Computed values

RbKCl₂F₂ in #63 by MS0 -> mixing energy relative to RbClF and KClF in the I4/mmm structure 6.011 meV atom⁻¹